First-principles data

Q: What does r²SCAN give for ferroelectric lithium metaniobate (uniaxial strain ∥ [1-100]: -3%) (remark: doubtful)?
A: The effective mass of electrons is 1.27 m0.

Q: What does GGA-PBE give for TiSiC2 (P3m1) (on the lattice of HfSiC2)?
A: The effective mass of electrons is 1.01 m0.

Q: What does GGA-PBE give for magnesium silicon nitride (R3m) ((0001) biaxial strain, ε = -3%)?
A: The effective mass of electrons is 0.41 m0.

Task: estimate the WC result for CaCo2Se4 (Fd-3m).
Answer: effective mass of electrons 0.42 m0

Q: What does PBE+D3(BJ) give for CsCNS (Pnma) (-0.5% biaxial strain in the (001) plane)?
A: The effective mass of electrons is 0.91 m0.

Q: What does PBE+D3(BJ) give for K4HI3 (P4/mmm)?
A: The effective mass of electrons is 0.39 m0.

Task: estimate the GGA-PBEsol result for GaAlO3 (R3c) (uniaxial strain ∥ [0001]: +0.8%).
Answer: effective mass of electrons 0.33 m0

Q: What does GGA-PBEsol give for Na2SrSiS4 (P-42c)?
A: The effective mass of electrons is 0.42 m0.